First-principles data

crystal; symmetry; case; functional; remark; defect formation energy E^f for a mid-gap Fermi level [eV]; favoured charge state with the Fermi energy at the middle of the band gap [e]
GaAlSb₂; P4̄m2, #115; B_Al center, an ordered alloy, with the pure elements as reservoirs; rev-vdW-DF2 with HSE06 band edges; not checked against measurements; 1.64; 0.00
hexagonal germanium oxide; -; Nb_Ge center, with the pure elements as reservoirs; r2SCAN with HSE06 band edges; not checked against measurements; -3.86; 1